Simulation summary

At the r²SCAN level, RhBiTeO$_6$ (P-31c, #163) shows a n(Bi 6s) per atom summed over filled states of 1.8, a mean energy of the filled bismuth 6s states measured from the valence band edge of -9.15 eV, a n(Bi 6p) per atom summed over filled states of 1.2, a mean energy of the filled bismuth 6p states measured from the valence band edge of -5.35 eV, a n(Rh 4d) per atom summed over filled states of 7.3 and a mean energy of the filled rhodium 4d states measured from the valence band edge of -2.31 eV.

At the r²SCAN level, AuAg (Pmma, #51) shows a reflectivity for light of wavelength 450 nm of 46 %, a reflectivity for light of wavelength 550 nm of 83 %, a reflectivity for light of wavelength 633 nm of 90 % and a reflectivity for light of wavelength 650 nm of 90 %.

According to r2SCAN+rVV10, MnRb$_2$S$_2$ (Ibam, #72) has a CBM effective mass of 0.42 mₑ.

According to r2SCAN+U, RuCrAcO$_6$ (C2, #5) has a V/N of 13.5 Å^3/atom.

At the r2SCAN+rVV10 level, Ba$_4$P$_3$ (Pbam, #55) shows a ΔE(VB1–VB2) of 0.02 eV.

According to r²SCAN, GaNbRh$_2$ (P4/mmm, #123) has a formation energy per atom of -0.65 eV atom⁻¹.

At the r²SCAN level, AlBiO$_3$ (R-3c, #167) shows a formation energy per atom of -2.23 eV atom⁻¹.

At the r2SCAN+rVV10 level, Cs3InSe3 (C2/m) shows a n(Cs 5p) per atom summed over filled states of 6.0, a mean energy of the filled cesium 5p states measured from the valence band edge of -7.93 eV, a n(In 5s) per atom summed over filled states of 1.0, a mean energy of the filled indium 5s states measured from the valence band edge of -5.23 eV, a n(In 5p) per atom summed over filled states of 1.7 and a n(Se 4p) per atom summed over filled states of 5.0.

At the r²SCAN level, InIrY$_2$ (P4/mmm, #123) shows a Bader volume averaged over Y sites of 15.9 Å³, a Bader volume averaged over Ir sites of 28.8 Å³ and a Bader volume averaged over In sites of 33.3 Å³.

At the r²SCAN level, TaCu2Zn (P4mm) shows an orbital-resolved DOS at E$_F$ for Ta 5d (eV⁻¹ per Ta atom) of 1.08, an orbital-resolved DOS at E$_F$ for Cu 3d (eV⁻¹ per Cu atom) of 0.13 and an orbital-resolved DOS at E$_F$ for Zn 3d (eV⁻¹ per Zn atom) of 0.019.

According to r2SCAN+rVV10, BiCdSb (C2, #5) has a G of 12.4 GPa, a Young's modulus of elasticity of 33.2 GPa, a ν of 0.34, a crystallographic density D$_x$ of 7.98 g/cc, a bulk modulus B of 33.2 GPa and a universal anisotropy index A^U of 5.5.

According to r2SCAN+rVV10, SnPuLiCl$_6$ (P-31c, #163) has a CBM effective mass of 28.00 mₑ.